At the PBEsol level, the (110) face of MgCuP (F-43m) (10.2 Å film) shows a specific surface energy of 0.84 J m-2.

At the r2SCAN level, the (101) face of CaSc4Ni5 (P4/mmm) (12.4 Å film) shows a specific surface energy of 1.74 J m-2.

At the r2SCAN level, the (010) surface of CaAg2ZnF8 (C2/m) (10.3 Å film) shows a specific surface energy of 0.37 J m-2.

According to r2SCAN+SOC, the (010) face of Ga3AlN2As2 (Cm) (5.3 Å film) (remark: doubtful: it includes the strain energy of another functional's geometry) has a specific surface energy of 0.42 J m-2.

According to PBEsol, the (100) face of Ba2O (P4/nmm) (5.1 Å film) has a specific surface energy of 0.25 J m-2.

According to optB86b-vdW, the (0001) face of Ag3Te (P6_3/mmc) (9.5 Å film) (remark: doubtful: it includes the strain energy of another functional's geometry) has a specific surface energy of 0.79 J m-2.

At the HSE06 level, the (11-20) face of LaIrAs2 (R-3m) (6.1 Å film) (remark: doubtful: it includes the strain energy of another functional's geometry) shows a specific surface energy of 1.28 J m-2.

At the PET-MAD-S 1.6 (machine-learned potential) level, the (100) face of AgBiSTe (P4/nmm) (7.0 Å film) shows a specific surface energy of 0.34 J m-2.

According to r2SCAN, the (10-10) face of Ti5Si (R32) (7.2 Å film) has a specific surface energy of 2.17 J m-2.

At the rev-vdW-DF2 level, the (110) face of Rh4Cu (I4/m) (4.2 Å film) (remark: doubtful: it includes the strain energy of another functional's geometry) shows a specific surface energy of 2.86 J m-2.

At the PBEsol level, the (100) face of PtPd6Au2 (C2/m) (4.2 Å film) shows a specific surface energy of 1.83 J m-2.

At the HSE06 level, the (100) face of Fe2Pt2Ni5 (C2/m) (12.0 Å film) (remark: doubtful: it includes the strain energy of another functional's geometry) shows a specific surface energy of 1.40 J m-2.

At the r2SCAN level, the (100) face of In2Ga3As3Sb2 (Imm2) (6.3 Å film) shows a specific surface energy of 0.55 J m-2.

According to PBEsol, the (001) face of MgYPd (Pnma) (4.3 Å film) has a specific surface energy of 1.06 J m-2.

According to HSE06, the (110) face of TiPt2CuAl2 (P2/m) (3.8 Å film) (remark: doubtful: it includes the strain energy of another functional's geometry) has a specific surface energy of 1.20 J m-2.

At the PBEsol level, the (010) surface of VMo2 (Cmcm) (13.0 Å film) shows a specific surface energy of 3.18 J m-2.

According to PBEsol, the (10-10) face of NiZn2Al6 (P-62m) (6.0 Å film) has a specific surface energy of 1.05 J m-2.

According to GAM, the (110) face of Y3Ru2Zn (P4/mmm) (9.6 Å film) (remark: doubtful: it includes the strain energy of another functional's geometry) has a specific surface energy of 1.46 J m-2.

According to r2SCAN+rVV10, the (010) face of La3Pt2NiZnSn2 (Amm2) (19.4 Å film) has a specific surface energy of 1.24 J m-2.

At the PBEsol level, the (100) face of Ti3Sn2N5 (C2/m) (15.0 Å film) shows a specific surface energy of -0.70 J m-2.

At the PBEsol level, the (001) face of Ba2Pb (Pnma) (5.3 Å film) shows a specific surface energy of 0.51 J m-2.

At the r2SCAN+SOC level, the (001) face of In3Se2S2 (C2/m) (19.9 Å film) (remark: doubtful: it includes the strain energy of another functional's geometry) shows a specific surface energy of 0.26 J m-2.

At the vdW-DF3-opt2 level, the (110) surface of ZrW4Mo5 (P4/mmm) (4.5 Å film) (remark: doubtful: it includes the strain energy of another functional's geometry) shows a specific surface energy of 3.01 J m-2.

At the LAK level, the (100) face of CaPb4S5 (Immm) (8.3 Å film) (remark: doubtful: it includes the strain energy of another functional's geometry) shows a specific surface energy of 0.42 J m-2.

At the MS-PBEl level, the (110) face of MgPtAgGa (F-43m) (4.5 Å film) (remark: doubtful: it includes the strain energy of another functional's geometry) shows a specific surface energy of 0.86 J m-2.

At the r2SCAN level, the (110) face of Ti2TaMn3 (P4/mmm) (8.4 Å film) (remark: doubtful) shows a specific surface energy of 2.05 J m-2.

At the optB88-vdW level, the (001) face of Zr2TiN2 (C2/m) (11.3 Å film) (remark: doubtful: it includes the strain energy of another functional's geometry) shows a specific surface energy of 2.31 J m-2.

At the r2SCAN level, the (010) face of Ga4AlP4Sb (Cm) (5.9 Å film) shows a specific surface energy of 0.85 J m-2.

At the HSE06 level, the (11-20) face of In4P2AsSb (P3m1) (4.3 Å film) (remark: doubtful: it includes the strain energy of another functional's geometry) shows a specific surface energy of 0.38 J m-2.

At the SevenNet-l3i5 (machine-learned potential) level, the (11-20) face of ZrCo2P2 (P-3m1) (7.3 Å film) shows a specific surface energy of 1.73 J m-2.

At the rigid-ion Morse (force field) level, the (001) face of Mg2GeSi2O8 (C2/m) (7.6 Å film) shows a specific surface energy of 1.74 J m-2.

At the LDA level, the (001) face of CaCoF4 (I4_1/a) (8.2 Å film) (remark: doubtful: it includes the strain energy of another functional's geometry) shows a specific surface energy of 0.75 J m-2.